First-principles data

| Compound | Space group | Theory | Volume [Å³ per atom] |
|---|---|---|---|
| anti-CdI2-type Ti<sub>2</sub>O | P-3m1 | DFT-LDA | 11.6 |